First-principles data

| crystal | symmetry | functional | calculated minimum direct energy gap [eV] |
|---|---|---|---|
| orthorhombic O$_{8}$Si$_{3}$Sn | Pmm2 | HSE06 | 5.006 |